{"compound": "orthorhombic Si4TaTi2V", "space_group": "Pmm2", "system": "+1.5% equibiaxial strain in (001), other strain components zero", "method": "vdW-DF-cx", "DOS within ~0.2 eV of E_F [states/eV per atom]": 0.524}